Computed values

formula; system; theory; remark; ΔE_ads (negative means binding) [eV]
HF on Si-CH3-terminated α-cristobalite SiO2(101) (4.9 Si-CH3 per nm²); 0.61 intact molecules per nm²; ωB97M-V//r2SCAN+rVV10; not checked against measurements; -0.42
amorphous Al2O3 bearing 7.2 OH per nm², with adsorbed SiF4; 0.90 intact molecules per nm²; rev-vdW-DF2//r2SCAN+rVV10; "not checked against measurements; one small patch, and a learned potential made the glass; the surface is metastable, as it has a lower form; a bond of the surface opens"; -0.88